First-principles data

* Mo₅₄N (P4̄m2), no spin: r2SCAN meta-GGA calculated band gap 0.00 eV
* Ba3Nb4O12 (Im-3m), neutral O vacancy: r2SCAN meta-GGA change of the net moment by a vacancy 1.11 μB
* Cu₄Hf₃ (I4/mmm): r2SCAN meta-GGA (remark: the magnetic order is undecided) net magnetic moment 0.04 μB per atom
* D022 Mn₃Ge: r2SCAN meta-GGA volume 12.8 Å³ per atom
* Rh5PbSb3 (Cmcm): r2SCAN meta-GGA shear modulus 32 GPa, Young's modulus 88 GPa
* (321)-oriented AuNb₆Ta surface (Pm3̄): r2SCAN meta-GGA work function 3.76 eV
* InAg₄Mg₃ (R3̄m): r2SCAN+rVV10 formation energy -0.18 eV per atom
* anatase (titanium(IV) oxide): r2SCAN+rVV10 formation energy -3.37 eV per atom [measured: formation enthalpy = -939.7 kJ/mol (anatase, 298 K)]